Calculations on P substituting for Se in cubic Cr2AuSe4 (Fd-3m, No. 227) (12.5% P) with GGA-PBEsol yield a near-Fermi-level density of states (DOS, window half-width ≈ 0.4 eV) of 0.452 states/eV per atom, a spin polarization near the Fermi level of 52.52 %, a net spin magnetic moment per cell of 9.885 μ_B and a largest single-site spin moment (m_max) of 2.714 μ_B.
With r2SCAN meta-GGA, we obtain for a neutral vacant vanadium site in tetragonal TiV2MoO10 (P4, No. 75) (28-atom cell) a theoretical widest DOS gap near the Fermi level EF of 1.214 eV and a theoretical electronic gap between occupied and empty levels of 1.214 eV.
With HSE03, we obtain for the (100) surface of CoSe2 (C2/m) (8.8 Å film) (remark: doubtful: it includes the strain energy of another functional's geometry) a specific surface energy of 0.73 J/m^2.
With GGA-PBEsol, we obtain for CeSbTe (P4/nmm) a magnetization M of 0.20 μB per atom.
With PET-MAD-S 1.6 (machine-learned potential), we obtain for tetragonal V3Rh2Pt (P4/mmm, No. 123) (remark: without LO-TO splitting) a highest optical phonon frequency at Γ of 275 cm-1.
With GGA-PBEsol, we obtain for a (010)-oriented surface of orthorhombic ZnSe (zinc selenide) (Pmmn, No. 59) (18.4 Å film) a theoretical band gap of 1.50 eV. Experiment gives bulk ZnSe (cubic, F-43m) a band gap of 2.67 eV (300 K).
Calculations on trigonal MgZrPd (P31m, No. 157) with r2SCAN+SOC yield a near-Fermi-level density of states (DOS, window half-width ≈ 0.4 eV) of 0.791 states/eV per atom.
With DFT-LDA, we obtain for tetragonal BaCa4Zn(110) surface (P4/mmm, No. 123) (10.8 Å film) an E_vac − EF of 2.79 eV.